We ran r2SCAN+rVV10 on BiSbCl6 (space group P1) and found that its distance between the nearest antimony and chlorine atoms is 2.37 angstrom and its distance between the nearest bismuth and chlorine atoms is 2.54 angstrom. We ran r2SCAN+rVV10 on AuGeTe (space group P1) and found that its 450 nm reflectance is 47 %, its 550 nm reflectance is 47 %, its 633 nm reflectance is 49 % and its 650 nm reflectance is 49 %. When Na₃RhPu₃S₈ (space group R3̄m) is calculated with DFT (r2SCAN), the occupation n_4d per Rh atom is 7.8, the centre of gravity of the occupied Rh 4d states with respect to the Fermi energy is -2.68 eV, the occupation n_6d per Pu atom is 2.1, the occupation n_5f per Pu atom is 5.2, the centre of gravity of the occupied Pu 5f states with respect to the Fermi energy is -1.29 eV and the occupation n_3p per S atom is 4.6. When Ni₂Zn₂Ga (space group C2/m) is calculated with DFT (r2SCAN), the reflectance dip wavelength is 500 nm and the reflectance R(λ_dip) is 40 %.